Within HISS+SOC, the (11-20) surface of In3GaAs4 (space group P3m1) (4.2 Å film) is found to have an electron affinity of 3.40 eV.